compound, symmetry, system, theory, remark, energy quantum of the softest of the three localised iodine vibrations with the host held fixed [meV], energy quantum of the second-highest of the three localised iodine vibrations with the host held fixed [meV], highest of the three localised-mode energies of iodine (frozen host) [meV]
Al3Ni2, "P-3m1, trigonal", "iodine interstitial, another low-energy site, I coordinated by 6 Al and 4 Ni, host Al and Ni displaced off the lattice sites, 0.71 Å from the nearest ideal Al site", r2SCAN, -, 9, 14, 20
Pt, "Fm-3m, cubic", "iodine diffusing interstitially, migrating iodine ejects and replaces a lattice platinum atom, at the top of the energy profile for 3D diffusion, with 6 Pt around I and host Pt forced off the regular sites", r2SCAN, "run without spin, though r2SCAN would give the crystal moments", 16, 19, 36